Computed values

HISS run on an O vacancy near the interface of monoclinic HfO2(001) on amorphous SiO2, 2.2 Å into the amorphous SiO2 from interface 1, total charge 0, reaction: among the atoms of Si-Si + a free H atom, a step that breaks Si-Si and Si-O and forms Si-H (remark: one path at one site in one model; not checked against measurements) finished: reaction energy ΔEr (EFS − EIS) = -1.26 eV
r2SCAN run on In2O3 in the amorphous phase, O atom (bonded to 3 In; 3.47 Å from the defect) at interstitial H (charge +1; as a hydroxyl; nearest metals In at 2.6 Å, In at 2.7 Å, In at 2.8 Å, In at 2.9 Å and In at 3.1 Å) (remark: such values missed their lab check; a learned potential made the glass) finished: ¹⁷O C_Q = 2.81 MHz, EFG tensor asymmetry = 0.41
r2SCAN+rVV10 run on Hf adatom on suspended graphene with a V4 vacancy (a C atom plus its three nearest neighbours) (remark: this method missed its lab check) finished: adsorption energy at the most stable site, relative to the isolated atom (positive = bound) = 7.25 eV, energy at the top of the pass-through barrier, relative to the atom far from the sheet = -7.11 eV, adsorption energy at the most stable site relative to bulk Hf, negative if more stable than the bulk = -0.56 eV, relative energy of the pass-through transition state (zero: Hf atom in its bulk) = -0.42 eV, relative energy of the deepest site (zero: adatom on pristine sheet) = -5.61 eV, saddle-point energy for permeation through the sheet, relative to an adatom on the pristine sheet = -5.47 eV
CCSD(T)//ωB97X-D3(BJ) run on gas-phase dissociation Ga(vinyl)2 → Ga(vinyl) + C2H3 (remark: not checked against measurements) finished: 0 K bond dissociation energy = 1.73 eV
rev-vdW-DF2 run on adsorbed layer of P atoms on Rh(211), 1.07 nm² cell finished: work function for an areal density of 7.5 adsorbates per nm² = 5.27 eV, average Bader charge per adsorbate at a coverage of 7.5 nm⁻² = 0.10 e, work function for an areal density of 9.4 adsorbates per nm² = 5.22 eV, average Bader charge per adsorbate at a coverage of 9.4 nm⁻² = 0.11 e, work function for an areal density of 11.2 adsorbates per nm² = 5.15 eV, average Bader charge per adsorbate at a coverage of 11.2 nm⁻² = 0.09 e
HSE06 run on wurtzite BeO [P63mc], Cl on O's site (remark: the host's gap may be too narrow; this method missed its lab check) finished: transition level (+/−) above Ev = 8.28 eV, transition level (+/−) below Ec = 1.28 eV
HSE06//r2SCAN+rVV10 run on Si(100)-p(2×2) + 3.4 Br/nm², adsorbed on the bare buckled-dimer surface, reaction Br(g) → Br(surface), 1.18 nm² cell (remark: r2SCAN+rVV10 missed its lab check on metals) finished: avg. reaction energy, zero to current coverage = -3.43 eV
HSE06 on r2SCAN geometries run on amorphous phase of In-Ga-Zn-O with 1:2:1 cation stoichiometry, Zn atom (bonded to 4 O; 3.26 Å from the defect) at interstitial H (charge -1; as H on metal; nearest metals Ga at 1.5 Å, Ga at 2.7 Å, In at 2.8 Å, Ga at 3.0 Å and Ga at 3.0 Å) (remark: such values missed their lab check; a learned potential made the glass; usually not the lowest form at this charge; includes a lasting rearrangement of the glass) finished: ⁶⁷Zn quadrupolar coupling constant C_Q = 9.9 MHz
r2SCAN+rVV10 run on a free-standing (110) film of 3 cation layers cut from cubic (fluorite, Fm-3m) CeO2, bare (remark: not checked against measurements; the k-mesh can miss a band edge) finished: ionisation energy (mean of both faces) = 4.77 eV, electron affinity averaged over both surfaces = 3.18 eV, calculated band gap Eg (counting any surface states) = 1.59 eV
TASK on r2SCAN geometries run on Ga-site-doped GaN (P63mc, [Cd]/([Cd]+[Ga]) = 6.25%, N_Cd = 2.7×10²¹ cm⁻³), periodic array of neutral dopants, at the undoped r2SCAN lattice, no spin-orbit coupling (remark: not checked against measurements; its carriers are neither clearly free nor bound; the valence band edge is ill-defined) finished: shift due to doping of the lowest-energy minority-spin level arising from the splitting of the valence band maximum (VBM) = -0.182 eV, spectral weight of the lowest minority-spin level formed by the splitting of the top of the valence band = 55 %, dopant-induced shift ΔE of the second-lowest sublevel of the minority-spin valence-band edge = 0.657 eV, spectral weight of the 2nd-lowest sublevel of the split VB edge for minority spin = 38 %
transition-state theory with Eckart tunneling on ωB97M-V//ωB97X-D3(BJ) run on gas-phase reaction Al(CH3CH(CH3)O)(CH3)2 + Si(NH2)(OSiH3)3 → Al(CH3)2(NH2) + Si(OSiH3)3(OCH(CH3)2), second reactant: a molecular model of an amino group on oxide; surface modeled: silicon oxynitride (remark: not checked against measurements; overstated, as the saddle lies below the reactants) finished: log10 k at 100 °C (high-pressure limit, k in cm³ molecule⁻¹ s⁻¹) = -10.2, log10 k at 200 °C (high-pressure limit, k in cm³ molecule⁻¹ s⁻¹) = -10.3, log10 k at 300 °C (high-pressure limit, k in cm³ molecule⁻¹ s⁻¹) = -11.0, log10 k at 400 °C (high-pressure limit, k in cm³ molecule⁻¹ s⁻¹) = -12.0
PBE0-D3(BJ)/SMD//B3LYP-D4 run on aqueous cleavage of the Si-O bond of Si(OH)3-OSO2OH (a cluster model of SiO2 in sulfuric acid) by water (helped by H3PO4), 3 further explicit waters, etchant at 1 mol/L, associative path (remark: this method missed its lab check) finished: Gibbs free energy of activation ΔG‡ at 25 °C for the greatest climb from the reactants or any previously reached minimum = 46.1 kJ/mol, log₁₀(k_TST/s⁻¹) per bond (25 °C, [etchant] = 1 M) = 4.7